{"compound": "Zr2Ir6B", "space_group": "P4/mmm", "system": "W substituting for Zr, 1 in 8", "method": "GGA-PBEsol", "electronic DOS in a window of about ±0.4 eV centered on the Fermi energy [states/eV per atom]": 0.400}
{"compound": "Zr3Co2Ga4", "space_group": "P-6, No. 174", "system": "Ga_Co^× (next to 3 Ga and 6 Zr), 27-atom cell", "method": "r²SCAN", "average outward displacement of the defect's nearest neighbors [Å]": 0.084, "largest displacement of a host atom [Å]": 0.113}
{"compound": "Sr2Ti2As2OF2", "space_group": "I4/mmm, No. 139", "system": "(100) face, 4.0 Å film", "method": "DFT-LDA", "workfunction [eV]": 3.23}
{"compound": "diiron silicide", "space_group": "P-3m1, No. 164", "system": "Sb_Si, 25% Sb", "method": "GGA-PBEsol", "electronic DOS in a window of about ±0.4 eV centered on the Fermi energy [states/eV per atom]": 0.750, "spin polarisation of the electronic states near the Fermi level [%]": 17.45, "total spin magnetic moment of the cell [μ_B]": 9.113, "maximum local spin moment [μ_B]": 2.564}
{"compound": "W2Ru3Ir3", "space_group": "Pm, No. 6", "system": "Pd_Ir (site 3 of 3), 1 in 12", "method": "HSE", "electronic DOS in a window of about ±0.4 eV centered on the Fermi energy [states/eV per atom]": 0.316}
{"compound": "tetragonal Cu3AsS4", "system": "Mo_As, 1 in 4", "method": "DFT-LDA", "remark": "doubtful: it includes the strain energy of another functional's geometry", "substitution energy [eV]": -1.39}
{"compound": "Hf5In3", "space_group": "Cmmm", "system": "neutral In vacancy (next to 10 Hf and 2 In), 32-atom cell", "method": "N12", "electronic DOS in a window of about ±0.4 eV centered on the Fermi energy [states/eV per atom]": 0.892}
{"compound": "W2HfTiSi2Ge6", "space_group": "C2, No. 5", "method": "revTPSS", "volume per atom [A^3/atom]": 15.1}
{"compound": "LaRhAl5", "space_group": "P4/mmm, No. 123", "system": "Ga_Al (3-fold site), 1 in 20", "method": "PET-MAD-S 1.6 (machine-learned potential)", "substitution energy [eV]": 0.03}
{"compound": "Ta2Mo2C3", "space_group": "C2/m", "system": "(010) surface, 6.2 Å film", "method": "HSE", "workfunction [eV]": 3.87}
{"compound": "Ta2Co3Sn", "system": "film, in (10-10) orientation,, about 13 Å thick (on the ordered crystal's own axes), with Fe for the outermost Co", "method": "GGA-PBEsol", "remark": "doubtful", "electronic DOS in a window of about ±0.2 eV centered on the Fermi energy [states/eV per atom]": 1.187, "spin polarisation of the electronic states near the Fermi level [%]": 5.92, "maximum local spin moment [μ_B]": 2.498}
{"compound": "InSiTe3", "space_group": "P-31m", "system": "Rh substituting for Si, 1 in 6", "method": "GGA-PBEsol", "remark": "doubtful", "total spin magnetic moment of the cell [μ_B]": 0.000, "maximum local spin moment [μ_B]": 0.000}
{"compound": "BaIrGeO6", "space_group": "P312, No. 149", "system": "(11-20) face, 10.2 Å film", "method": "r²SCAN", "remark": "not the ground state", "calculated E_gap [eV]": 0.28}
{"compound": "Y2ZrCo2", "space_group": "Immm, No. 71", "system": "(100) face, 3.8 Å film", "method": "r²SCAN", "calculated E_gap [eV]": 0.00}
{"compound": "HfNb4N5", "space_group": "I4/m, No. 87", "system": "(100) face, 7.0 Å film", "method": "EV93", "electronic DOS in a window of about ±0.2 eV centered on the Fermi energy [states/eV per atom]": 0.429}
{"compound": "Ag2GeTe3", "space_group": "Cc, No. 9", "system": "(010) face, 20.0 Å film", "method": "r²SCAN", "EA [eV]": 4.72}
{"compound": "Mn2ZnGa", "space_group": "Fm-3m, No. 225", "method": "DFT-LDA", "electronic DOS in a window of about ±0.4 eV centered on the Fermi energy [states/eV per atom]": 0.787, "spin polarisation of the electronic states near the Fermi level [%]": -54.85, "maximum local spin moment [μ_B]": 2.185}
{"compound": "ScCuOS", "space_group": "P4/nmm", "system": "(100) surface, 10.8 Å film", "method": "DFT-LDA", "remark": "doubtful: it includes the strain energy of another functional's geometry", "surface energy [J/m2]": 0.88}
{"compound": "Pb7S3Se4", "space_group": "C2/m, No. 12", "system": "(110) face, 8.3 Å film", "method": "DFT-LDA", "ionization potential [eV]": 4.99}
{"compound": "Cs2IrCl4Br2", "space_group": "I4/mmm", "method": "GGA-PBEsol", "electronic DOS in a window of about ±0.4 eV centered on the Fermi energy [states/eV per atom]": 0.662, "spin polarisation of the electronic states near the Fermi level [%]": -29.64, "maximum local spin moment [μ_B]": 0.580}
{"compound": "La5In3O", "space_group": "Fmmm, No. 69", "method": "r2SCAN+rVV10", "electronic DOS in a window of about ±0.4 eV centered on the Fermi energy [states/eV per atom]": 0.839}
{"compound": "Zr2AsN", "space_group": "P4/mmm, No. 123", "system": "(110) face, 5.0 Å film", "method": "GGA-PBEsol", "electronic DOS in a window of about ±0.2 eV centered on the Fermi energy [states/eV per atom]": 0.520}
{"compound": "Nb4SbSe8", "space_group": "F-43m, No. 216", "method": "optB88-vdW", "remark": "doubtful: it includes the strain energy of another functional's geometry", "formation energy [eV per atom]": -0.69}
{"compound": "CdSn7O8", "space_group": "Pmm2", "system": "sheet, 2 layers", "method": "r²SCAN", "calculated E_gap [eV]": 0.38}